AuAsS (Pca2_1, No. 29), +1.5% biaxial strain in the (001) plane
functional: HSE06+D3
maximum first-shell bond length around arsenic: 2.476 Å
strain along the (001) plane normal: -0.461 %

VRh (Cmmm, No. 65)
functional: MGGAC
N(E) within ~0.2 eV of EF: 0.562 states/eV per atom
Fermi velocity averaged over the Fermi surface: 3.345 10⁵ m/s

TaMnCu6 (P4/mmm)
functional: r2SCAN
N(E) within ~0.2 eV of EF: 0.434 states/eV per atom
spin polarization near EF: -3.57 %
maximum spin magnetic moment on a single atom: 3.873 Bohr magnetons
orbital magnetic moment of the most magnetic element: 0.004 Bohr magnetons

ScNi2Cd (Fm-3m)
functional: r2SCAN
formation energy: -0.28 eV per atom

β-Li3PO4 (Pmn21), -2% uniaxial strain along [100]
functional: PBEsol
strain energy: 1.424 meV per atom
tension-positive uniaxial stress: -2.084 GPa

Cu2Al3 (P-3m1, No. 164), +0.8% uniaxial strain along [1-100]
functional: EAM (force field)
volume per atom: 13.8 Å^3/atom

TiMn2Pt (P4/mmm, No. 123), spins up-up-down-down
functional: LDA
maximum spin magnetic moment on a single atom: 1.701 Bohr magnetons
energy relative to the ferromagnetically initialized state: 1.347 meV per Mn atom

Pb3GeO8 (P2, No. 3)
functional: HSE06
theoretical bandgap energy: 0.61 eV